Calculated properties

wolframite-type scandium niobate (P2/c, #13) by PBE => maximum phonon frequency at Γ (simulation cell) 789.0 1/cm
hafnium oxide (HfO2), slab model of the (100) surface, ≈10-Å-thick layer by AM05 (remark: doubtful) => CBM depth below vacuum 4.35 eV
Al2 Ga2 Ge1 O8 (001) (C2/m, #12), 22.9 Å thin film by PBEsol => calculated E_gap 1.50 eV
Mo1 S8 Ta1 W2 (Pmm2, #25) by LDA => average DOS within approximately ±0.4 eV of the Fermi level 0.215 states/eV per atom
tin nitride (Sn3N4) (P31c, #159), Ce substituting for Sn (Ce_{Sn}) (site 1 of 2), 1/12 substitution by r²SCAN => calculated largest gap near E_F 0.800 eV, calculated ε(lowest unoccupied) − ε(highest occupied) 0.800 eV; vs experiment: undoped Sn3N4 (γ, spinel, Fd-3m): band gap = 1.55 eV
VMn (Pm-3m), (110) surface, 11.9 Å film by LDA (remark: doubtful) => mean NN distance 2.390 angstrom, film thickness t from the outermost nuclear positions 9.913 angstrom, shortest interatomic distance 2.314 angstrom
wurtzite cadmium telluride (10-10) (P6_3mc, #186), 11.9 Å thin film by WC (remark: doubtful: it includes the strain energy of another functional's geometry) => surface energy σ 0.31 J m-2
Pb4 Se3 Sn1 Te2 (11-20) (R3m, #160), 6.7 Å thin film by PBE => CBM depth below vacuum 3.97 eV